DFT results

[r2SCAN+rVV10] Hg7Sb2 (R-3): spectral bandwidth of optical hyperbolicity = 0.00 eV, C* = 3, L* colour parameter = 89, a* (redness/greenness) = 0.00, CIE 1976 colour parameter b* = 3, minimum plasma energy over polarizations = 1.94 eV
[HSE] AuInCl4 (C2/c): computed smallest direct gap = 2.54 eV
[PBEsol, Reuss's bound at 300 K] ZrBeP (P6_3/mmc): bulk modulus in the Reuss approximation at 300 K calculated with the PBEsol functional = 148.6 GPa
[HSE] BaAl2F8 (C2/m): computed smallest direct gap = 9.61 eV
[r2SCAN+D4] HgIF (Cmc2_1): ρ_calc = 6.92 g/cm3, energy relative to competing phases = 89 meV per atom
[GGA-PBE] YRuSiF (P4/nmm): ρ_calc = 6.06 g/cm3, energy relative to competing phases = 128 meV per atom, cohesive energy (E_coh) = 5.99 eV per atom, D(EF) = 0.36 per eV per atom
[r²SCAN] 1H-CaAlSi (P-6m2): minimum plasma energy over polarizations = 3.56 eV, fraction of incident solar radiation absorbed by a flat surface = 55 %, plasmonic quality factor −ε1/ε2 at 633 nm = 0.00, R(633 nm) = 32 %, visible light transmittance of a film 10 nm thick = 43 %, reflectance contrast between polarisations at 633 nm = 19 points
[GGA-PBEsol] NaCl-type lutetium monosulfide: ρph(300 K) along the most conductive axis = 19.58 μΩ·cm, maximum-to-minimum directional resistivity ratio = 1.00, phonon contribution to the electrical resistivity at 77 K (Ziman formula) = 3.91 μΩ·cm, phonon-limited (1/ρ)(dρ/dT) at T = 300 K = 0.35 % per K, Drude relaxation time at 300 K = 4.5 fs, DFT-PBEsol intraband plasma frequency = 7.43 eV